First-principles data

Ta2Nb3V2N7 in P3m1, Cl substituting for N (site 4 of 7), 4.76% Cl / MS-PBEl (remark: doubtful: the moment doesn't fit the electron count, so bands are partly filled on this k-mesh) / net spin moment of the cell: 0.798 μB / largest spin moment on one atom: 0.258 μB
Co6Zn2CdSi3 in Cmmm / r²SCAN / formation energy: -0.19 eV/atom
SrCaTa2N2O4 in Pm / GGA-PBEsol / hole mass (harmonic mean over directions): 0.710 m_e / shear modulus (Hill average): 89.12 GPa / Young's modulus (Hill average): 225.9 GPa / highest zone-centre vibration of the computed cell: 966.1 cm⁻¹ / Poisson's ratio (Hill average): 0.268 / longitudinal speed of sound in a polycrystal: 6.112 km/s
TiCu2Al in P63/mmc, neutral Ti-on-Al antisite, 32-atom cell / PBEsol+DMFT / largest lasting moment of a d shell in the paramagnet: 0.367 μB / largest instantaneous moment of a d shell: 1.688 μB
Pt6CuAgZn in Fmm2 / r²SCAN / mean distance from Ag to its 12 nearest neighbours: 2.760 Å
Hf4GePN2 in P-6m2 / GGA-PBEsol / bulk modulus: 193 GPa
Bi3TaO7 in C2221, Ti_Ta defect, site fraction 1/4 / GGA-PBEsol / substitution energy: 1.33 eV
Co7Pd in P-6m2, neutral V_Co defect (site 3 of 3), 24-site supercell / HSE06 (remark: doubtful: the run may have ended in a false, metastable or unconverged electronic or spin state) / density of states within about 0.4 eV of the Fermi level: 0.267 states/eV per atom / spin polarisation near the Fermi level: -29.43 % / net spin moment of the cell: 40.71 μB / largest spin moment on one atom: 2.198 μB
Hf2Ge in I4/mcm, Al_Ge defect, site fraction 1/8 / rev-vdW-DF2 (remark: doubtful: it includes the strain energy of another functional's geometry) / substitution energy: 0.89 eV
ceria (CeO2), (110)-oriented surface, 9.5-Å-thick slab / HISS / electron affinity: 2.33 eV [lab value: CeO2 (Fm-3m): electron affinity 4 eV (from conduction band minimum versus vacuum)]
Nb2WMo2S10 in Cm, freestanding sheet, number of layers: 1 / r2SCAN+D3(BJ) / work function: 6.04 eV
Sc2TiRh5B2 in P4/mbm, La substituting for Sc, 1 in 8 / r²SCAN / substitution energy: 1.99 eV
Cd2ZnTe3 in C2, (100)-oriented surface, 20.2-Å-thick slab / HISS+SOC / ionization potential: 5.72 eV
Sr4SnO6 in R-3c, Bi_Sn defect, site fraction 1/4 / r²SCAN / substitution energy: 3.19 eV
Fe6Co6NiPt in Amm2 / GGA-PBEsol / volume: 11.2 Å³/atom
BaAu2AgGa in I-4m2, neutral V_Ga defect, vs. pure elements, 25 atoms/cell / MACE-MPA-0 (machine-learned potential) / formation energy: 0.71 eV